First-principles data

- hexagonal Cd3B2Ge3C2 (space group P-6m2, hexagonal): GGA-PBE lattice parameter a 3.628 Å, volumetric mass density 6.239 g cm⁻³, mean nearest-neighbour (NN) spacing 2.222 Å